Calculations on rhombohedral Al4LaLiGe2 (space group R-3m) with PBEsol yield a heat of formation of -0.2 eV per atom.